Calculated properties

r2SCAN+rVV10 gives the reaction O-Mo(NMe2)3* → O-Mo(NMe2)(NMeCH2)* + HNMe2 (hydrogen transfer between ligands; following O-H* + Mo(NMe2)4 → O-Mo(NMe2)3* + HNMe2; the grafted Mo is bonded to one O of the surface) on OH-terminated α-cristobalite SiO₂(101), 4.9 single SiOH/nm² (1.63 nm² cell) a transition-state Bader charge of the reacting Mo atom of 1.90 e, a transition-state Bader charge of the reacting C atom of 0.12 e, a transition-state Bader charge of the reacting H atom of 0.33 e and a transition-state Bader charge of the reacting N atom of -1.14 e.
HSE06 + one-dimensional multiphonon theory predicts that the Hᵢ–Ge_Si complex in diamond cubic Si (space group #227) (net spin 1 μB at charge 0 and 0 μB at charge -1, in a metastable form at charge 0) (remark: one charge is never the lowest (negative U); other routes probably dominate; such values missed their lab check badly, and real capture can be far faster) has a σn(T = 300 K) for direct multiphonon capture of an electron at a defect of charge 0 of 3.8e-22 cm², a σn(T = 450 K) for direct multiphonon capture of an electron at a defect of charge 0 of 2.1e-20 cm², a Cn (300 K, direct multiphonon capture, defect charge q = 0 before capture) of 7.9e-15 cm³/s and a local Arrhenius activation energy of the electron-capture cross-section σn at about 300 K, trap charge 0 before capture of 0.26 eV.
rev-vdW-DF2 predicts that an ordered monolayer of the thiol C12H26S (R-SH → RS* + ½ H2, R = dodecyl) on pristine Cu(111) (5.21 molecules per nm², 2 per cell) (remark: without the metal adatoms that real thiolates bind) has a no. of gauche bonds in tails of 0 per cell, an average number of bonds between adsorbate and surface, Nb of 3 per molecule and a mean d(S_mol–Cu_surf) of 2.40 Å.
r2SCAN+rVV10//rev-vdW-DF2 gives *CH₃CHCH → *CH₃CCH + *H on Al₃Ti(110) (Al-terminated) (remark: the same calculation in rev-vdW-DF2 missed its lab check) an activation barrier relative to the adsorbed reactant of 0.70 eV.
HSE06 (partly with r2SCAN force constants) + T-matrix and Boltzmann transport gives the In_C defect in 4H-SiC (4H polytype, hexagonal (h) C site, charge +2, 3 unpaired electrons, no free-carrier scattering, 1e20 defects/cm³, averaged over directions) (remark: the same calculation in r2SCAN missed its lab check on dopants that give free carriers; the defect's scattering is probably a little low; leaves out scattering by the defect's spin or reorientation; from a small supercell, whose images affect the defect strongly) a phonon thermal conductivity at 300 K with mean free paths limited to 20 nm by boundary scattering of 24.2 W/m·K, a phonon thermal conductivity at 300 K with mean free paths limited to 100 nm by boundary scattering of 50.8 W/m·K and a phonon thermal conductivity at 300 K with mean free paths limited to 1000 nm by boundary scattering of 84.1 W/m·K.
hybrid DFT (HSE06) gives a substitutional fluorine impurity (F_O) in amorphous In-Ga-Zn-O of composition In:Ga:Zn = 5:1:3 (remark: a learned potential made the glass; not checked against measurements; some sites trap no further electrons; some of its traps are shallow in r2SCAN, and may ionise in a larger cell) a std. dev. of the charge-state transition level ε(+1/-1) over sites of 0.31 eV.
PBE0-D3(BJ) on a saddle from the learned potential OrbMol-v2 predicts that the gas-phase ligand exchange SiH(N(CH3)2)3 + Al(CH3)3 → Si(CH3)(N(CH3)2)3 + AlH(CH3)2 (remark: not checked against measurements; DFT didn't confirm this saddle) has an electronic energy change from the separated reactants to the transition structure on the singlet potential energy surface of 37.1 kJ/mol.
r2SCAN+rVV10 predicts that the reaction Sn* + 4 Hhfac(g) → Sn vacancy holding 4 H + Sn(hfac)4(g) at a top Sn atom (originally bonded to 5 O) on SnO₂ (rutile, P4₂/mnm, clean (110) surface) (1.29 nm² cell) (remark: this method missed its lab check on which materials etch; sensitive to the slab's thickness) has an overall energy of reaction per atom etched of -2.07 eV.
hybrid DFT (HSE06) gives Si on Zr's site next to a vacancy of O in monoclinic ZrO2 (space group P21/c) (in its lowest form at each charge) (remark: the supercell may bias an open shell's anisotropy; not checked against measurements) a Fermi level above EV at which the stable charge state changes between 0 and -1, for a hydrostatic volume change of -1.5% of 4.551 eV, a Fermi level above EV at which the stable charge state changes between 0 and -1, for a hydrostatic volume change of +1.5% of 4.542 eV, a CTL (0/-1) referenced to the valence band edge, -2% in-plane biaxial strain on (001) of 4.799 eV, a CTL (0/-1) referenced to the valence band edge, +2% in-plane biaxial strain on (001) of 4.431 eV, a CTL (0/-1) referenced to the valence band edge at -1% strain, uniaxial loading along [100] of 4.626 eV and a CTL (0/-1) referenced to the valence band edge at +1% strain, uniaxial loading along [100] of 4.448 eV.
RPBE on PBEsol geometries predicts that nickel replacing tungsten at the pure screw (1/2)⟨111⟩ dislocation in W (space group #229) (Burgers vector 1/2⟨111⟩, line along ⟨111⟩, one defect per 8.2 Å of line) (remark: the same calculation in r2SCAN missed its lab check) has a defect–dislocation interaction energy, with attraction counted as positive of 0.99 eV.
r2SCAN-D4//ωB97X-D3(BJ) gives the gas-phase dissociative electron attachment e⁻ + Ga(NEt2) → Ga + NEt2⁻ (remark: not checked against measurements) a thermochemical onset at 0 K of 2.37 eV.
scalar-relativistic r2SCAN predicts that an isolated pair of neutral Al and Br atoms (lowest electronic state found) has an ε_HOMO(R = 0.2 Å) of -4.01 eV, an ε_HOMO(R = 0.25 Å) of -2.92 eV, an ε_HOMO(R = 0.3 Å) of -3.17 eV, an ε_HOMO(R = 0.35 Å) of -3.79 eV, an ε_HOMO(R = 0.4 Å) of -3.04 eV and an ε_HOMO(R = 0.45 Å) of -2.36 eV.
binary-encounter-Bethe (BEB) theory on Hartree-Fock orbitals with an ωB97M-V threshold gives gaseous Al(SH)3 (name: tris(sulfanyl)aluminium) (remark: not checked against measurements) a total electron impact ionisation cross-section at 12 eV of 0.821 Å², a total electron impact ionisation cross-section at 15 eV of 3.04 Å², a total electron impact ionisation cross-section at 20 eV of 6.83 Å², a total electron impact ionisation cross-section at 30 eV of 11.3 Å², a total electron impact ionisation cross-section at 50 eV of 14.3 Å² and a total electron impact ionisation cross-section at 70 eV of 14.4 Å².
PBEsol on HSE06 geometries predicts that the Fᵢ–F_O complex in bixbyite In₂O₃ (space group #206) (charge +1, spin 1/2, about C1 symmetry, nucleus: F with 3 In at 2.12 to 2.28 Å and 1 F at 2.41 Å, part of the defect, 4.31 Å from the atom with the most spin) (remark: in a test radical the isotropic part was over 25% off the all-electron value) has a ¹⁹F isotropic hfc constant of -2.32 MHz and an axial component b of the fluorine-19 hyperfine interaction (A∥ = a_iso + 2b) of 1.32 MHz.
r2SCAN+rVV10 gives tetrakis(ethylmethylamido)hafnium adsorbed on a full inhibitor layer of (dimethylamino)trimethylsilane (bound by SiMe3(NMe2) + H* → SiC3H9* + C2H7N; 2.5 per nm²), less one molecule per cell, on amorphous HfO₂ surface with an OH density of 6.7 nm⁻² (1.19 nm² cell) (remark: crowded by its periodic images; one patch of a glass that a learned potential made) a nearest-neighbour distance from the molecule's H to surface Hf of 3.14 Å, a height of the precursor's Hf relative to the undisturbed layer's topmost non-H atom of 0.4 Å and a q_Bader of the adsorbed molecule of 0.01 e.
LAK + Boltzmann transport with a constant mean free path predicts that tetragonal YC₂ (r2SCAN structure) (remark: the same calculation in r2SCAN missed its lab check) has a 1/(e·abs(mean RH)) at 295 K of 2.55 ×10²² cm⁻³ and a ratio of Hall mobility to mean free path (in nm) at 295 K of 2.29 cm²/Vs.
rev-vdW-DF2 predicts that CH3 on N's site in free-standing monolayer h-BN (remark: the same atoms are lower as another defect; one charge is never the lowest in HSE06 (negative U); such values missed their lab check) has a (+/0) donor level above the valence band of -1.09 eV, an ε(+1/0) vs. vacuum of -7.07 eV, a (0/−) acceptor level above the valence band of 5.54 eV and an ε(0/-1) vs. vacuum of -0.43 eV.
r2SCAN + transition-state theory with r2SCAN vibrations predicts that CoSi₂ (space group #225) (0.2 at.% excess Si) (remark: this method missed its lab check on diffusion in compounds; the vibrations may not be converged with the k-points; a lower path may exist) has a log10 of the mass-transport (not tracer) diffusion coefficient of whole formula units in cm²/s at 100 °C of -45.1, a log10 of the mass-transport (not tracer) diffusion coefficient of whole formula units in cm²/s at 300 °C of -30.7, a log10 of the mass-transport (not tracer) diffusion coefficient of whole formula units in cm²/s at 400 °C of -26.7 and a D0(formula unit), net transport, not tracer of 0.0001 cm²/s.
B3LYP-D4/C-PCM gives the third transition state in the aqueous cleavage of the In-O bond of In(OH)2(H2O)-OGa(OH)2(H2O) (a cluster model of an oxide of In, Ga, Zn or Sn, such as IGZO or ITO) by oxalic acid (3 further explicit waters, etchant at 1 mol/L, a path on which the metal first binds the new group; at this point: In-O breaks) an internuclear distance of the scissile In–O bond to the leaving group of 3.435 Å and a magnitude of the imaginary vibrational frequency of 76 cm⁻¹.
HSE06 (partly with r2SCAN force constants) + T-matrix and Boltzmann transport gives the Oᵢ defect in alpha-GaN (neutral, 1e20 defects/cm³, averaged over directions) (remark: the same calculation in r2SCAN missed its lab check) a lattice thermal conductivity κL at 200 K of 122 W/m·K, a lattice thermal conductivity κL at 400 K of 77.2 W/m·K and a lattice thermal conductivity κL at 600 K of 57.7 W/m·K.
DFT (r2SCAN) gives an In atom (with a share of the trapped electrons; neighbours O at 2.12, 2.14, 2.23 and 2.27 Å; nearest metal Zn at 2.65 Å; 2.04 Å from the defect) at an O vacancy holding one H (charge -1; as H on metal; the missing O was bonded to 1 In and 3 Zn; nearest metals Zn at 1.5 Å, Zn at 1.8 Å, In at 2.0 Å, Zn at 2.5 Å and Zn at 3.1 Å) in non-crystalline In-Zn oxide of metal composition In:Zn = 1:3 (remark: a learned potential made the glass; it may ionize in a larger cell; metals trap two of the electrons, and in HSE06 such forms are almost never as stable as charge +1) a sphere-projected s population difference for the same atom (defective minus defect-free) of 0.08.
r2SCAN on r2SCAN+rVV10 geometries predicts that reacted RuCp2 (split into C10H9Ru (on Ru) and H (on Ru)) on pristine Ru(0001) (coverage 0.99 per nm²) (remark: other products may be lower) has a work function of the adsorbate-covered surface of 3.52 eV.
r2SCAN+rVV10 gives tetragonal (P42/nmc) ZrO2 with La on 6.25% of the cation sites and compensating vacancies on 1.56% of the O sites (clamped to the polar phase's (111) plane at +3% biaxial strain, in its own lowest orientation, one quasi-random Zr30La2O63 cell) (remark: not checked against measurements; the tetragonal cell is distorted, and is tetragonal only on average) a shortest edge length of the pseudo-cubic unit cell of 5.170 Å, an intermediate pseudocubic lattice parameter of 5.183 Å and a longest pseudocubic lattice parameter of 5.298 Å.
B2GP-PLYP-D3(BJ)//ωB97X-D3(BJ) predicts that gaseous Bi(vinyl)3 (name: trivinylbismuth) (remark: not checked against measurements) has an IP_vert of 8.39 eV and an adiabatic ionization energy of 7.93 eV.
hybrid DFT (HSE06) predicts that the Li_Zn defect in wurtzite ZnO (space group #186) (in its lowest form at each charge) (remark: unreliable, as a carrier is only weakly bound; not checked against measurements) has a lowest eigenvalue of the elastic dipole tensor in charge state 0 (positive for lattice expansion) of -4.9 eV, a P2 (q = 0), elastic dipole tensor eigenvalue with P1 ≤ P2 ≤ P3 (positive for expansion) of -2.9 eV and a P1 in the 0 charge state (elastic dipole principal values ordered P1 ≥ P2 ≥ P3, positive for dilatation of the crystal) of -2.5 eV.
LAK on r2SCAN geometries predicts that a Zn atom (bonded to 4 O; 3.28 Å from the defect) at interstitial H (charge -1; as a hydroxyl; nearest metals Ga at 2.4 Å, In at 2.5 Å, In at 2.8 Å, In at 3.2 Å and Zn at 3.3 Å) in a-InGaZnO₄ obtained at a quenching rate of 3 K ps⁻¹ (remark: such values missed their lab check; a learned potential made the glass; it may ionize in a larger cell; metals trap two of the electrons, and in HSE06 such forms are almost never as stable as charge +1; includes a lasting rearrangement of the glass) has a zinc-67 quadrupolar coupling C_Q of -26.8 MHz.
RPBE-D3//r2SCAN+rVV10 gives Si(OEt)4 adsorbed on bare MgO(100) (coverage 0.71 per nm², intact) (remark: not checked against measurements) an adsorption energy E_ads (negative = exothermic) of -2.06 eV.
ωB97M-V//ωB97X-D3(BJ) predicts that the gas-phase dissociation SiHFClI⁻ → SiHFCl⁻ + I (remark: not checked against measurements) has an E_diss at 0 K of 1.84 eV.
r2SCAN+rVV10//PBE0-D3(BJ) predicts that the gas-phase reaction CH3CH(CH3)NCHCHNH → CH3CHCH2 + NHCHCHNH (remark: not checked against measurements) has a ΔrH(298 K) of 102.6 kJ/mol.
HISS gives the V_O defect in A-La₂O₃ (on the O site with 4 La neighbours at a mean 2.39 Å, net spin 0 μB at charge +2 and 1 μB at charge +1, in a metastable form at charge +1) (remark: this method missed its lab check) a (2+/+) double donor level above the valence band of 4.31 eV and a (2+/+) double donor level below the conduction band of 1.58 eV.
harmonic transition-state theory on optB88-vdW//rev-vdW-DF2 gives the formation of Ta(HCl)(NH)* from Ta(NH₂)Cl* on the N-terminated (101̄1) facet of ε-phase TaN (remark: the same calculation in rev-vdW-DF2 missed its lab check on barriers) a log₁₀ of the forward rate constant kf (s⁻¹) at 200 °C of -16.5, a log₁₀ of the forward rate constant kf (s⁻¹) at 300 °C of -11.1, a log₁₀ of the forward rate constant kf (s⁻¹) at 400 °C of -7.4 and a base-10 logarithm of the reverse reaction rate constant in s⁻¹ at 300 °C of 8.1.
r2SCAN+rVV10 predicts that the reaction NH2* + Hhfac → hfac* + NH3 (Hhfac = hexafluoroacetylacetone (enol)) on amorphous Si₃N₄ surface with 4.3 NH₂ nm⁻² and 4.3 NH nm⁻² (1.16 nm² cell) (remark: its edge-sharing tetrahedra may be unusually reactive; one patch of a glass that a learned potential made; the slab has a lower form) has a final-state (FS) bond length of the new Si–O bond of 1.69 Å.